crystal  space group  theory  remark  m$_{h}$* (harmonic average over directions) [m_e]
Cl2 Na1 O8 Rb1  #160  PBE+D3(BJ)  doubtful  3.032